DFT-r2SCAN gives Li3VO4·6H2O (space group R3) (remark: without LO-TO splitting) an ω_max(Γ) of 3258 cm⁻¹. r²SCAN+rVV10 gives Sr4SbAsO (space group I4mm) (remark: without LO-TO splitting) an ω_max(Γ) of 331 cm⁻¹. r²SCAN+U predicts that TlMnP3O9 (space group Pnma) (remark: has imaginary modes; without LO-TO splitting) has an ω_max(Γ) of 1356 cm⁻¹. r²SCAN+U gives Ba4Co6F19 (space group C2) (remark: without LO-TO splitting) an ω_max(Γ) of 458 cm⁻¹. DFT-r2SCAN predicts that V3B4 (space group Immm) (remark: without LO-TO splitting) has an ω_max(Γ) of 910 cm⁻¹. DFT-r2SCAN gives spodumene (LiAlSi2O6) (remark: without LO-TO splitting) an ω_max(Γ) of 1108 cm⁻¹. DFT-r2SCAN gives La2MgPtO6 (space group R-3) (remark: without LO-TO splitting) an ω_max(Γ) of 697 cm⁻¹. DFT-r2SCAN gives CaHfO3 (space group P4/mbm) (remark: has imaginary modes; without LO-TO splitting) an ω_max(Γ) of 787 cm⁻¹. DFT-r2SCAN gives Ba(N3)Cl (space group P21/m) (remark: without LO-TO splitting) an ω_max(Γ) of 2142 cm⁻¹. r²SCAN+U predicts that CuNiFeF6 (space group P42nm) (remark: without LO-TO splitting) has an ω_max(Γ) of 514 cm⁻¹. r²SCAN+rVV10 predicts that Ag2ScInSe4 (space group I-4) (remark: without LO-TO splitting) has an ω_max(Γ) of 277 cm⁻¹. DFT-r2SCAN gives WO3 (space group P21/c) (remark: without LO-TO splitting) an ω_max(Γ) of 1071 cm⁻¹. DFT-r2SCAN predicts that Ba2Ag(BO3)2 (space group C2/m) (remark: without LO-TO splitting) has an ω_max(Γ) of 1316 cm⁻¹. r²SCAN+U+rVV10 gives (NH4)2VO(P2O7) (space group P4bm) (remark: has imaginary modes; without LO-TO splitting) an ω_max(Γ) of 3524 cm⁻¹. r²SCAN+U predicts that Magnéli phase V7O13 (remark: has imaginary modes; without LO-TO splitting) has an ω_max(Γ) of 763 cm⁻¹. r²SCAN+U predicts that Sr6YFe(BO3)6 (space group R-3) (remark: without LO-TO splitting) has an ω_max(Γ) of 1314 cm⁻¹.